Simulation summary

orthorhombic Ag4CuIn intermetallic in No. 38
functional: HSE06 hybrid DFT
density of states within about 0.2 eV of the Fermi level: 0.236 states/eV per atom

tetragonal Co2NiB (cobalt nickel boride) in No. 82, (110) slab, thickness t = 11.8 Å
functional: HISS
remark: doubtful: the cells may differ in a second way, such as a distortion that only some of them made, so their differences needn't come from the stated change
density of states within about 0.2 eV of the Fermi level: 0.144 states/eV per atom
spin polarisation near the Fermi level: 55.53 %

monoclinic Y2IrSi2 (yttrium iridium silicide) in No. 12
functional: DFT (PBEsol)
density of states within about 0.2 eV of the Fermi level: 0.646 states/eV per atom
shear modulus (Hill average): 74.67 GPa
Young's modulus (Hill average): 185.7 GPa
Poisson's ratio (Hill average): 0.243
longitudinal speed of sound in a polycrystal: 5.449 km/s
transverse speed of sound in a polycrystal: 3.174 km/s

tetragonal Mg4Ag5Zn intermetallic in No. 123, (110) slab, thickness t = 6.9 Å
functional: HSE06 hybrid DFT
density of states within about 0.2 eV of the Fermi level: 0.301 states/eV per atom

tetragonal TaMoN (tantalum molybdenum nitride) in No. 129, (110) slab, thickness t = 4.3 Å
functional: HSE06 hybrid DFT
density of states within about 0.2 eV of the Fermi level: 0.337 states/eV per atom

V, (0001) film, about 11 Å thick
functional: BEEF-vdW
density of states within about 0.2 eV of the Fermi level: 1.548 states/eV per atom

cubic YRuRhSn intermetallic in No. 216
functional: OFR2
density of states within about 0.2 eV of the Fermi level: 0.154 states/eV per atom
mean Fermi velocity: 4.001 10⁵ m/s

orthorhombic Pt4NiGa intermetallic in No. 65
functional: v2-sregTM
density of states within about 0.2 eV of the Fermi level: 0.677 states/eV per atom
spin polarisation near the Fermi level: -26.62 %
largest spin moment on one atom: 0.789 μB

YNiGe3 in Cmmm, (100) surface, 4.0 Å film
functional: DFT (PBEsol)
remark: doubtful
density of states within about 0.2 eV of the Fermi level: 0.572 states/eV per atom

Pt4In in I4/m, (100) surface, 6.3 Å film
functional: HISS
remark: doubtful
density of states within about 0.2 eV of the Fermi level: 0.554 states/eV per atom

orthorhombic HfNb2IrO8 (hafnium niobium iridium oxide) in No. 65, (100) slab, thickness t = 10.2 Å
functional: r2SCAN-L
density of states within about 0.2 eV of the Fermi level: 0.408 states/eV per atom

NbVB in I4/mmm, (001) surface, 13.0 Å film
functional: r2SCAN meta-GGA
density of states within about 0.2 eV of the Fermi level: 0.694 states/eV per atom

monoclinic FeAs4 (iron arsenide) in No. 12, (001) slab, thickness t = 18.6 Å
functional: DFT (PBEsol)
density of states within about 0.2 eV of the Fermi level: 0.343 states/eV per atom

BaMgAu2Zn in I-4m2, (100) surface, 8.7 Å film
functional: HISS
remark: doubtful
density of states within about 0.2 eV of the Fermi level: 0.483 states/eV per atom

AgCu5 in P4/mmm
functional: HISS
density of states within about 0.2 eV of the Fermi level: 0.211 states/eV per atom

rhombohedral Zr2AlC (zirconium aluminum carbide) in No. 166
functional: r2SCAN meta-GGA
density of states within about 0.2 eV of the Fermi level: 0.301 states/eV per atom
mean Fermi velocity: 5.282 10⁵ m/s